DFT results

HSE06 run on CaSnO3 (Imma) (remark: doubtful: it includes the strain energy of another functional's geometry) finished: energy relative to the R-3 structure = 27.73 meV/atom
rev-vdW-DF2 run on monoclinic magnesium metagermanate (No. 11) (remark: doubtful) finished: energy relative to the R-3 structure = 61.98 meV/atom
PET-OMAD-S (machine-learned potential) run on ZnGeO3 (Amm2) finished: energy relative to the R-3 structure = 82.05 meV/atom